Ag1 Rh1 W2 [I4/mmm, No. 139] | MACE-MPA-0 (machine-learned potential) | VRH shear modulus G 68.98 GPa | Hill-averaged Young's modulus 190.6 GPa | C11 334.0 GPa | C12 314.1 GPa | C13 196.2 GPa | C33 345.8 GPa
Hf1 In1 Ir1 Mg1 [F-43m, No. 216] | PET-OMAD-S (machine-learned potential) | VRH shear modulus G 41.21 GPa | Hill-averaged Young's modulus 112.7 GPa | C11 157.6 GPa | C12 134.0 GPa | C44 88.56 GPa | Poisson's ratio (Voigt–Reuss–Hill average) 0.368
Ba3 La1 O9 Y3 [R3, No. 146] | GGA-PBEsol | VRH shear modulus G 41.44 GPa | Hill-averaged Young's modulus 110.3 GPa | C11 173.8 GPa | C12 88.50 GPa | C13 65.55 GPa | C33 191.9 GPa
Cu8 Ru1 [I4/mmm, No. 139] | PET-OMat-S (machine-learned potential) | VRH shear modulus G 49.41 GPa | Hill-averaged Young's modulus 133.9 GPa | C11 233.8 GPa | C12 87.56 GPa | C13 141.4 GPa | C33 175.5 GPa
4H-copper | PET-OMAD-S (machine-learned potential) | VRH shear modulus G 53.14 GPa | Hill-averaged Young's modulus 142.8 GPa | E − E_fcc 3.58 meV atom⁻¹ | Poisson's ratio (Voigt–Reuss–Hill average) 0.344 | polycrystalline longitudinal sound velocity 4.891 km/s | polycrystalline shear wave velocity 2.388 km/s; vs experiment: Cu (Fm-3m): shear modulus 44 GPa (approximate), Poisson's ratio 0.343 (annealed), transverse speed of sound 2325 m/s (298 K, annealed); Cu (fcc, Fm-3m): longitudinal speed of sound 4760 m/s; Cu (phase not stated): Young's modulus 121 GPa (75 K, storage modulus, DMA reference material)
Au6 Cu1 Li1 Sc4 [I4mm, No. 107] | SevenNet-0 (machine-learned potential) | VRH shear modulus G 23.54 GPa | Hill-averaged Young's modulus 65.70 GPa | C11 139.3 GPa | C12 74.26 GPa | C13 94.44 GPa | C33 143.7 GPa
Ge4 Sc3 Y1 [Cm, No. 8] | SevenNet-0 (machine-learned potential) | VRH shear modulus G 22.50 GPa | Hill-averaged Young's modulus 62.17 GPa | ω_max(Γ) of the simulation cell 217.9 cm^-1 | alloy formation enthalpy from the Cmcm parent compounds ScGe and YGe 12.78 meV atom⁻¹ | Poisson's ratio (Voigt–Reuss–Hill average) 0.381 | polycrystalline longitudinal sound velocity 4.727 km/s
Hf3 Ir6 Li1 Mg2 [Immm, No. 71] | PET-OMat-S (machine-learned potential) | VRH shear modulus G 80.75 GPa | Hill-averaged Young's modulus 210.2 GPa | Poisson's ratio (Voigt–Reuss–Hill average) 0.301 | polycrystalline longitudinal sound velocity 4.331 km/s | polycrystalline shear wave velocity 2.310 km/s | elastic Debye temperature θ_D 305.2 K